First-principles data

- Nd₃CuGeS₇(112̄0) slab [P6₃], outermost layer a half-occupied layer of Cu₂Ge₂S₂, subsurface 2 S: r2SCAN meta-GGA surface formation energy 0.94 J/m^2
- antifluorite Li₂O(1 1 0) slab, outermost layer a half-occupied layer of Li₂O, subsurface Li₂O: r2SCAN meta-GGA surface formation energy 0.94 J/m^2
- Cu₂BeGeSe₄(1 0 1) slab [I4̄2m], outermost layer a half-occupied layer of Be, subsurface Se: r2SCAN meta-GGA surface formation energy 0.54 J/m^2
- YAgSn₂S₄(1 0 0) slab [P2/m], outermost layer a half-occupied layer of AgSn, subsurface 2 S: r2SCAN meta-GGA surface formation energy 0.22 J/m^2
- Ba2SmInSe5 [Cmc21], (010) surface, ending in Se over InSe: r²SCAN+rVV10 surface formation energy 0.53 J/m^2
- Ca₃SnS₄(1 1 1) slab [P4/mmm], outermost layer a half-occupied layer of SnS, subsurface CaS: r2SCAN meta-GGA surface formation energy 0.47 J/m^2
- In2Te [Cmcm], (001) surface, ending in In2Te over In2Te: r²SCAN+rVV10 surface formation energy 0.22 J/m^2
- Gd₂Ti₂O₇(0 1 0) slab [Cmc2₁], outermost layer O, subsurface Gd: r2SCAN meta-GGA surface formation energy 0.73 J/m^2
- La₄Bi₂S₉(1 0 0) slab [Pnma], outermost layer a half-occupied layer of S, subsurface S, La, BiS, Bi, S, S, S, S, La, La, La, S, S, S, S, La, La, La, S, S, S, S, Bi, BiS, La, S, 2 S and S: r²SCAN+rVV10 surface formation energy 0.66 J/m^2
- Ba₅In₄Te₄S₇(0 1 0) slab [Imm2], outermost layer Te, subsurface In: r²SCAN+rVV10 surface formation energy 0.33 J/m^2
- Ag2SnTeSe2 [Cmc21], (100) surface, ending in AgSe over SnTe: r²SCAN+rVV10 surface formation energy 0.29 J/m^2
- SrVO₂(PO₄) [P2₁/c], (0 1 0) facet, outermost layer O, subsurface Sr, O and O: r2SCAN meta-GGA surface formation energy 0.59 J/m^2
- CaMg2(SO4)3 [P63/m], (11-20) surface, ending in 2 O over 2 O, S and 2 S: r2SCAN meta-GGA surface formation energy 0.68 J/m^2
- Ir₃Si₂(101̄0) slab [P3̄m1], outermost layer a half-occupied layer of Ir, subsurface IrSi: r2SCAN meta-GGA surface formation energy 2.45 J/m^2
- BaPr2NiO5 [Immm], (100) surface, ending in BaPr2NiO5 over BaPr2NiO5: r²SCAN+U surface formation energy 1.26 J/m^2
- Mg₂(BO₃)F(1 1 1) slab [Pnma], outermost layer a half-occupied layer of Mg₂B₂O₆, subsurface F: r2SCAN meta-GGA surface formation energy 1.20 J/m^2
- Mg₂NiTa₂O₈(1 0 0) slab [C2/c], outermost layer a half-occupied layer of Ni, subsurface O: r²SCAN+U surface formation energy 1.17 J/m^2
- MnSc₂TeO₈(1 1 2) slab [Cmmm], outermost layer 4 O, subsurface MnSc₂Te: r²SCAN+U surface formation energy 1.42 J/m^2
- Sc5Ge3 [P63/mcm], (0001) surface, ending in half a plane of Sc over Sc3Ge3: r2SCAN meta-GGA surface formation energy 1.36 J/m^2
- CaCd₂P₂(101̄0) slab [P3̄m1], outermost layer a half-occupied layer of Ca, subsurface CdP: r2SCAN meta-GGA surface formation energy 0.79 J/m^2
- Ti₄TaC₅(1 0 0) slab [I4/m], outermost layer TiC, subsurface TiC and TaC: r2SCAN meta-GGA surface formation energy 2.54 J/m^2
- MnTiS4 [P2/m], (001) surface, ending in 2 S over MnTi: r²SCAN+rVV10 surface formation energy 0.16 J/m^2
- HoFe₄Al₈(1 1 0) slab [I4/mmm], outermost layer a half-occupied layer of Fe, subsurface 2 Al: r2SCAN meta-GGA surface formation energy 2.02 J/m^2
- Ca₃Pd₂(101̄0) slab [R3̄], outermost layer Ca₂Pd, subsurface Pd: r2SCAN meta-GGA surface formation energy 0.74 J/m^2
- fluorite-type CoF₂(1 1 1) slab, outermost layer F, subsurface Co: r²SCAN+U surface formation energy 0.51 J/m^2
- Mg₅Pd₁₀Si₁₆(1 0 0) slab [F4̄3m], outermost layer Pd, subsurface 4 Si: r2SCAN meta-GGA surface formation energy 1.49 J/m^2
- NbNiAs [Pnma], (001) surface, ending in Nb over As: r2SCAN meta-GGA surface formation energy 1.84 J/m^2
- W₃Mo(1 1 0) slab [Fm3̄m], outermost layer W₃Mo, subsurface W₃Mo: r2SCAN meta-GGA surface formation energy 3.41 J/m^2
- BaCr(PO4)2 [C2/m], (001) surface, ending in half a plane of Ba over O: r2SCAN meta-GGA surface formation energy 0.84 J/m^2
- KMo₃Te₃(101̄0) slab [P6₃/m], outermost layer Te, subsurface K, Te and Mo: r²SCAN+rVV10 surface formation energy 0.28 J/m^2
- CaGa₂O₄(1 0 0) slab [P2₁/c], outermost layer a half-occupied layer of Ca, subsurface O: r2SCAN meta-GGA surface formation energy 1.23 J/m^2
- Sr₂Sc₂(B₂O₅)(BO₃)₂(0 1 1̄) slab [P1̄], outermost layer Sr, subsurface O: r2SCAN meta-GGA surface formation energy 0.69 J/m^2